First-principles data

With kinetic Monte Carlo on the mean of r2SCAN and BEEF-vdW, we obtain for O/Rh(111) (ε = -2%, 10 L O2 dosed at 450 K) a θO of 0.37 ML.

Calculations on oxygen on a monolayer of Mo on W(110), after 1000 L of O2 at 250 K with kinetic Monte Carlo on the mean of r2SCAN and BEEF-vdW yield a θO of 1 ML.